compound  space group  theory  result  experimental value
trigonal CaRe2O8  No. 164  HSE06  computed least direct gap 5.79 eV  -
cubic LiNiSb  No. 215  r²SCAN  volume 17.1 Å³/atom  -
Lu3Nb2C5  R-3m  r²SCAN  density 9.96 g/cm³; energy above competing phases 61 meV/atom; cohesive energy 6.97 eV/atom; states at Fermi level 0.27 per eV per atom  -
hexagonal HfRuSi  No. 189  r²SCAN+rVV10  density 11.06 g/cm³; energy above competing phases 12 meV/atom; cohesive energy 7.06 eV/atom; states at Fermi level 0.38 per eV per atom  -
LiBaCl3  Cmcm  r²SCAN  energy of formation -2.56 eV/atom  -
NaZr2N3  Immm  PBEsol  electronic permittivity 10.20; lowest optical vibration at Γ 154 cm⁻¹; highest vibration at Γ, with the longitudinal shift 626 cm⁻¹; mean frequency of the polar vibrations 186 cm⁻¹  -
rhombohedral Rb2CaHf3O8  No. 166  r²SCAN  energy of formation -3.23 eV/atom  -
rhombohedral Zr4P3Te2  No. 166  r²SCAN+rVV10  volume 22.2 Å³/atom  -
orthorhombic MoAl3B8  No. 69  a learned potential, Reuss's bound at 300 K, on a structure that the potential relaxed and DFT didn't  Reuss bulk modulus at 300 K by a learned potential 209.3 GPa  -
trigonal In2TaBrF6  No. 147  HSE06  computed least direct gap 2.70 eV  -
rhombohedral BaSrNBr  No. 166  HSE06  computed least direct gap 2.38 eV  -
tetragonal ZrBeSi  No. 109  r²SCAN, quasi-harmonic to first order  mean linear thermal expansion at 300 K by r2SCAN 7.2 10⁻⁶/K; mean linear thermal expansion from 300 to 1000 K by r2SCAN 8.5 10⁻⁶/K; mean Grüneisen parameter at 300 K by r2SCAN 1.38; thermal pressure coefficient at 300 K by r2SCAN 3.03 MPa/K  -
trigonal TbSiBO5  No. 144  r²SCAN, of the electrons alone, at long wavelengths  refractive index 1.794; birefringence 0.023  -
triclinic BaBe2Cl6  No. 1  r²SCAN+rVV10  volume 22.5 Å³/atom  -
orthorhombic Na2InSn  No. 47  r²SCAN+rVV10  width of the clear window above the lowest plasmon 0.00 eV; width of the hyperbolic range of photon energy 0.77 eV; chroma C* 7; lightness L* 85; redness a* 1; yellowness b* -7  -
wurtzite CuI  No. 186  HSE06  computed least direct gap 2.75 eV  CuI (sphalerite, F-43m): band gap 2.95 eV (298 K, direct)
cubic RhSbS  No. 198  r²SCAN  energy of formation -0.68 eV/atom  -
hexagonal MgIr2  No. 194  r²SCAN  width of the hyperbolic range of photon energy 0.00 eV; chroma C* 3; lightness L* 84; redness a* -3; yellowness b* 0.00; least plasma energy over polarisations 4.13 eV  -
monoclinic LuOAt  No. 12  r²SCAN+D4  density 8.56 g/cm³  -
KC2O3F3  P1  r²SCAN  energy of formation -1.79 eV/atom  -
monoclinic LiAlF4  No. 15  r²SCAN  density 2.72 g/cm³; energy above competing phases 80 meV/atom; cohesive energy 5.02 eV/atom  -
monoclinic Ba2NbN3  No. 15  HSE06  computed least direct gap 2.93 eV  -
YPtSi3  I4mm  r²SCAN  logarithmic mean energy of the phonons that couple in r2SCAN 15.5 meV; London penetration depth without defects in r2SCAN 52 nm; coherence length without defects in r2SCAN 107 nm; spread of the superconducting gap over the Fermi surface in r2SCAN 57 %; product of λ and the phonons' mean square energy in r2SCAN 372 meV²  -
cubic Ti3Tc  No. 225  r²SCAN  density 6.28 g/cm³; energy above competing phases 81 meV/atom; cohesive energy 5.32 eV/atom; states at Fermi level 1.07 per eV per atom  -